Simulation summary

Ba2In4GaGe3 (space group P-4m2) by DFT (r2SCAN) -> absorptive part of the interband relative permittivity at 3 eV 17, absorptive part of the interband relative permittivity at 5 eV 5.4
MgV2Rh3 (space group P4/mmm) by DFT (r2SCAN) -> absorptive part of the interband relative permittivity at 3 eV 22, absorptive part of the interband relative permittivity at 5 eV 8.8
La2MnAuC (space group P4/mmm) by DFT (r2SCAN) -> absorptive part of the interband relative permittivity at 0.5 eV 44, absorptive part of the interband relative permittivity at 0.75 eV 29, absorptive part of the interband relative permittivity at 1 eV 32, absorptive part of the interband relative permittivity at 1.25 eV 22, absorptive part of the interband relative permittivity at 1.5 eV 19, absorptive part of the interband relative permittivity at 2 eV 14
BaSrCu2As2 (space group P-3m1) by DFT (r2SCAN) -> absorptive part of the interband relative permittivity at 0.5 eV 0.18, absorptive part of the interband relative permittivity at 0.75 eV 0.18, absorptive part of the interband relative permittivity at 1 eV 0.22, absorptive part of the interband relative permittivity at 1.25 eV 1.2, absorptive part of the interband relative permittivity at 1.5 eV 5.9, absorptive part of the interband relative permittivity at 2 eV 13